| crystal | symmetry | system | method | remark | result |
|---|---|---|---|---|---|
| monoclinic HfO2 | P21/c | La on Hf's site next to Lu on Hf's site | HSE | the host may rearrange around La_Hf–Lu_Hf(+1); the host may rearrange around La_Hf–Lu_Hf(0) | (0/+1) donor level above the valence band 0.59 eV; donor ionization energy (0/+1) 5.09 eV |
| cubic In2O3 | - | Zn substituting for In adjacent to W substituting for In | HSE | - | pairing energy for Fermi level in the middle of the gap (positive if bound) 1.46 eV; pairing energy for Fermi level at the conduction band minimum (positive if bound) 1.46 eV; pairing energy for neutral pair from neutral constituents (positive if bound) 3.25 eV |
| GaAlP2 | No. 122 | - | r²SCAN with HSE06 band edges | - | p-type doping limit above the VBM -0.29 eV; EC − EF at the n-type dopability limit -0.54 eV |
| BaGe2As2 | No. 105 | vacant As site | DD-RSH-CAM | - | (0/+1) donor level above the valence band 0.13 eV; donor ionization energy (0/+1) 0.51 eV; acceptor ionization energy (-1/0) 0.28 eV; (-1/0) acceptor level below the conduction band 0.37 eV |
| InSiSe3 | No. 162 | - | r²SCAN+rVV10 | - | average volume per atom 25.0 Å³/atom |
| cubic spinel Ge3N4 | - | Al substituting for Ge, site 16d at 0.5 0.5 0.5 | DD-RSH-CAM | further charges may be stable | acceptor ionization energy (-1/0) 0.51 eV; (-1/0) acceptor level below the conduction band 3.32 eV |
| CoAl4B2O10 | No. 14 | - | r²SCAN+U | - | magnetization M 0.18 Bohr magnetons per atom |
| Na2TeCl6 | No. 148 | - | r²SCAN+rVV10 | - | ΔEf -1.39 eV per atom |
| Ba3MgNb2O9 | No. 164 | - | r²SCAN | - | first-neighbor distance r(Nb–O) 1.92 Å; first-neighbor distance r(Mg–O) 2.12 Å; first-neighbor distance r(Ba–O) 2.88 Å |
| BaPdWO6(0001) | No. 149 | outermost layer half a plane of Ba, subsurface 3 O, from the bulk band edges | HSE | - | VBM depth below vacuum 4.68 eV |
| NiCu3(10-14) | No. 166 | outermost layer NiCu3, subsurface NiCu3 | r²SCAN | - | mean in-plane tensile surface stress 2.0 N/m |
| GeSb3 | R-3m | - | r²SCAN+rVV10 | - | E_exfol 44.5 meV/Å²; energy of exfoliation 329 meV/atom; exfoliation energy relative to a lower-energy bulk stacking 45.5 meV/Å²; single-layer electronic density of states at the Fermi energy 0.54 per eV per atom; work function of the layer 4.58 eV |
| Ca2AlSbO6(001) | No. 14 | outermost layer 2 O, subsurface AlSb, from the bulk band edges | HSE | - | electron affinity 2.28 eV |
| SrCaSe2 | No. 129 | Br substituting for Se, site 2c at 0.25 0.25 0.38 | HSE | further charges may be stable | (0/+1) donor level above the valence band 2.95 eV; donor ionization energy (0/+1) 0.04 eV |
| ScTaS4 | No. 10 | - | r²SCAN+rVV10 | - | vertical distance between the top and bottom atoms of a layer 2.86 Å; basal spacing of the crystal 5.78 Å; closest interlayer contact distance 3.49 Å |
| PbIBr | No. 62 | Tm substituting for Pb | HSE | 4f levels left out | (-1/+1) transition level above the valence band 2.86 eV; (-1/+1) transition level below the conduction band 0.39 eV |
| Ca4Al6O13 | I-43m | Cl on O's site, site 2a at 0 0 0 | r²SCAN with HSE06 band edges | - | (0/+1) donor level above the valence band 5.22 eV; donor ionization energy (0/+1) 0.34 eV; acceptor ionization energy (-1/0) 5.30 eV; (-1/0) acceptor level below the conduction band 0.26 eV |
| rutile TiO2 | P42/mnm | vacancy of O next to interstitial H | r²SCAN | sensitive to the host's soft mode; v_O–H_i(+3) may not be converged; the atom fills the vacancy | (+1/+3) transition level above the valence band 1.84 eV |
| ullmannite-type IrSbSe(210) | - | outermost layer Sb, subsurface Ir, from the bulk band edges | HSE | - | VBM depth below vacuum 5.67 eV |
| BaZr0.095Sn0.905O3 | No. 221 | randomly mixed alloy | r²SCAN | - | average volume per atom 14.2 Å³/atom |
| Sr3CoIrO6 | No. 167 | - | r²SCAN | - | first-neighbor distance r(Ir–O) 2.02 Å; first-neighbor distance r(Co–O) 2.16 Å; first-neighbor distance r(Sr–O) 2.46 Å |
| Ti2Rh2SbAs | No. 6 | vacant Ti site, site 1b at 0.63 0.5 0.88, in the growth that favours it most | r²SCAN with HSE06 band edges | further charges may be stable | defect formation energy at the valence band maximum (q = +2) 1.45 eV; defect formation energy at the valence band maximum (q = +1) 1.76 eV; defect formation energy at the valence band maximum (q = 0) 2.14 eV; defect formation energy at the valence band maximum (q = -1) 2.59 eV; defect formation energy at the valence band maximum (q = -2) 3.07 eV; defect formation energy at the valence band maximum (q = -3) 3.62 eV |
| Ag2Ga2SeS3 | No. 5 | Mg substituting for Ga, in the growth that favours it most | r²SCAN with HSE06 band edges | - | defect formation energy at the valence band maximum (q = 0) 1.33 eV; defect formation energy at the valence band maximum (q = -1) 1.42 eV |
| HgZn3S4(100) | No. 31 | outermost layer S, subsurface 2 Zn, from the bulk band edges | HSE | - | electron affinity 4.18 eV |